| Compound | Space group | System | Method | Remark | Density of states within about 0.2 eV of the Fermi level [states/eV per atom] |
|---|---|---|---|---|---|
| rhombohedral Al2NP(11-20) | R-3m, No. 166 | 7.8 Å film | PBE+D3(BJ) | - | 0.261 |
| indium arsenide (InAs) | - | (001) slab, about 14 Å thick, with Bi for the outermost As | DFT-PBE | doubtful | 0.472 |